Calculated properties

When a 2D slab of Sn2GeZnO4 (Pm) (1L) is calculated with r2SCAN+rVV10, the average electron effective mass is 1.98 m₀. When CaPbHfTiO6 (Pm) is calculated with mBJ (remark: doubtful), the average electron effective mass is 1.51 m₀. When WMoSe2Te2 (Pm) is calculated with optB88-vdW, the average electron effective mass is 0.57 m₀. We ran PBEsol on PZT 50/50 (I4/m) (remark: doubtful) and found that its average electron effective mass is 0.81 m₀. When Pb5SSe4 (Immm) is calculated with PBE (remark: doubtful), the average electron effective mass is 0.13 m₀. When Be10ZnCdO12 (P1) is calculated with PBE+D3(BJ), the average electron effective mass is 0.60 m₀. We ran PBE on W3MoS5Te2Se (Pm) (remark: doubtful) and found that its average electron effective mass is 0.98 m₀. When ZrSn3Si4S2O14 (Pm) is calculated with r2SCAN, the average electron effective mass is 0.41 m₀. When cubic BiAlO3 is calculated with PBEsol, the average electron effective mass is 0.19 m₀. When Sr4Hf3ZrO12 (P4/m) is calculated with PBE, the average electron effective mass is 0.65 m₀. We ran LDA on SnPtS4 (P2/m) and found that its average electron effective mass is 0.45 m₀. We ran vdW-DF-C09 on a sheet of HfZrTiSnS8 and found that its average electron effective mass is 0.38 m₀.